At the r2SCAN meta-GGA level, a Ge dangling bond (backed by two Si and one Ge) with B in place of the Ge near the interface of SiO2 on relaxed Si0.5Ge0.5(001) (in the Si0.5Ge0.5, 0.9 Å away from interface 1) (remark: one site in one model; not checked against measurements) shows a passivation reaction energy (negative if exothermic) exchanging atoms with α-rhombohedral B and Ge (Fermi level at mid-gap of Si0.5Ge0.5) of 0.94 eV. At the rev-vdW-DF2 on r2SCAN+rVV10 geometries level, the reaction Hf-O + HBr → Hf-Br + H-O of one molecule with one Hf-O bond in glassy HfSiO4 (for a single site chosen for its low-energy transition state, bond length 1.99 Å, the Hf under attack bound to 5 O and the departing O to 1 Si and 1 Hf at 109° to that bond) (remark: barely checked against measurements; a learned potential made the glass; probably about 0.2 eV too low, to judge by coupled cluster on molecules; the search is unsure in glasses with a metal; the attacked bond doesn't fully break) shows a reaction barrier measured from the free molecule and the empty glass of -0.07 eV and an activation energy E_a from the lowest-energy pre-reaction state at the bond of 0.34 eV. At the RPBE//r2SCAN+rVV10 level, the reaction O-H* + SiH(NMe2)3 → O-SiH(NMe2)2* + HNMe2 (first ligand exchange) on wurtzite ZnO(0001) with a bridging hydroxyl coverage of 5.6 OH/nm² (1.08 nm² slab cell) (remark: r2SCAN+rVV10 missed its lab check on barriers; a higher saddle may lie on the way; the polar slab has an unscreened field) shows an apparent activation energy (TS relative to the separated reactants) of 1.26 eV and an E_rev‡, largest minimum-to-saddle rise of 0.76 eV. According to rev-vdW-DF2, CHC* on ScSi(010) (Sc/Si termination, cell with c < a < b) has a net atoms-in-molecules (AIM) charge of the adsorbate of -1.96 e, a work function change upon adsorption at one adsorbate per 1.16 nm² of 0.30 eV and an upper end of the adsorbate's harmonic vibrational spectrum of 2909 1/cm. According to r2SCAN+rVV10, an O dangling bond (backed by two Hf) near the interface of amorphous HfO2 on monolayer MoS2 (1.4 Å into the amorphous HfO2 from interface 2, total charge 0, reaction: O-H + H′2 → O-H′ + HH′) (remark: one path at one site in one model; not checked against measurements) has a forward activation energy of 1.26 eV, a reverse reaction barrier of 1.29 eV and a reaction energy, ΔE of -0.03 eV. According to rev-vdW-DF2, O2* splitting into 2 O* on Ru(0001) precovered with 1.3 hfac per nm² (1.59 nm² cell, hfac: hexafluoroacetylacetonate) (remark: this method missed its lab check on clean surfaces' barriers; any barrier to entering the layer is left out; no saddle was found on the path) has a maximum energy along the proposed reaction path, relative to the gas-phase reactant of -2.22 eV. At the r2SCAN on HSE06 geometries level, Cu on La's site in hexagonal La2O3 (space group P-3m1) (charge +2, spin 1, about C1 symmetry, nucleus: La with 7 O at 2.33 to 2.78 Å, 2.78 Å from the atom with the most spin, mean of 2 alike) (remark: a lower, rearranged state exists; the isotropic part lacks core polarization) shows an isotropic part of the ¹³⁹La hyperfine tensor of -7.36 MHz and a b(¹³⁹La) (A∥ = a_iso + 2b) of -0.64 MHz. At the level of a mean-field microkinetic model on RPBE//rev-vdW-DF2 (worse than guessing on published processes), Cu(111) substrate under thermal ALD of Cu (Cu(dmap)2 dose, then O3, then H2) (doses: 10 Pa for 2 s then 100 Pa for 10 s then 100 Pa for 10 s, with 5 s purges, dmap: 1-dimethylamino-2-propoxide) (remark: this model missed its lab check; deposition by the precursor itself is probably false at low temperatures; the precursor already loosens a ligand as it lands; the model has no sink for the precursor's carbon, so any that stays limits growth; saturation is unsure, as dense layers rebuild the surface; no growth of Cu, with solid CuO favoured; that may be false, as this functional puts deposition too far uphill) shows a net Cu gain per ALD cycle at a substrate temperature of 100 °C of 0.00 atoms/nm² and a net Cu gain per ALD cycle at a substrate temperature of 200 °C of 0.00 atoms/nm².